Task: estimate the DD-PBE0 on HSE06 geometries result for Cl on C's site next to vanadium (V, which isn't a vacancy) on Si's site in 4H-SiC in P63mc (4H polytype, charge +2, spin 1, on the quasi-cubic site of C and the quasi-cubic site of Si, about C3v symmetry, nucleus: Cl with 3 Si at 2.29 Å and 1 V at 2.35 Å, part of the defect, 2.35 Å from the atom with the most spin).
Answer: quadrupole coupling eQVzz/h of ³⁵Cl 5.09 MHz and net spin on the atom (in its Voronoi cell) 0.041 electrons

Q: What does r2SCAN on HSE06 geometries give for the Cl_O-Y_Zr associate in m-ZrO₂ (charge +1, spin 1/2, on the O site with 3 Zr at a mean 2.09 Å, about C1 symmetry, nucleus: Cl with 2 O at 2.37 to 2.70 Å, 3 Zr at 2.47 to 3.03 Å and 1 Y at 2.74 Å, part of the defect, 2.37 Å from the atom with the most spin) (remark: this charge is never the stable one; the sign means little, as η is near 1)?
A: The quadrupole coupling eQVzz/h of ³⁵Cl is -19.2 MHz.

Q: What does PBEsol on HSE06 geometries give for the Cl_O-Ga_Al associate in sapphire (Al₂O₃) (charge 0, spin 1/2, about C1 symmetry, nucleus: Cl with 3 Al at 2.13 to 2.23 Å and 1 Ga at 2.43 Å, part of the defect, 2.43 Å from the atom with the most spin) (remark: this charge is never the stable one; the sign means little, as η is near 1)?
A: The quadrupole coupling eQVzz/h of ³⁵Cl is 13.7 MHz.